* CoSrO6I in No. 149: PET-OMat-S (machine-learned potential) lowest optical phonon at the zone centre (negative if imaginary) 114.1 cm⁻¹
* Ga3PAs2 in No. 44: r2SCAN meta-GGA shear modulus (Hill average) 50.92 GPa, Young's modulus (Hill average) 125.4 GPa, Poisson's ratio (Hill average) 0.231, Vickers hardness (empirical estimate) 7.689 GPa, longitudinal speed of sound in a polycrystal 5.430 km/s